Computed values

formula, symmetry, method, lowest optical phonon at the zone centre (negative if imaginary) [cm⁻¹]
HfNiAuAl, P-3m1, MACE-MPA-0 (machine-learned potential), 80.74